DFT results

Q: What does harmonic transition-state theory on RPBE//rev-vdW-DF2 give for CHC(C)O(a) → CC(C)O(a) + H(a) on the Mo(321) facet?
A: The log10(k$_f$/s⁻¹) at 200 °C is 3.8, the log10(k$_f$/s⁻¹) at 300 °C is 5.5, the log10(k$_f$/s⁻¹) at 400 °C is 6.7 and the log10 of the reverse rate constant in s⁻¹ at 300 °C, per site at unit coverages is 4.2.

Task: estimate the optB86b-vdW result for 4L MoS$_2$ (AbA/CaC/AbA/BaB) (stacking listed bottom to top, anions in uppercase) (remark: not checked against measurements).
Answer: separation of the closest atomic planes of layers 1 and 2 (numbered bottom to top) 3.037 Å, separation of the closest atomic planes of layers 2 and 3 (numbered bottom to top) 3.036 Å and separation of the closest atomic planes of layers 3 and 4 (numbered bottom to top) 3.059 Å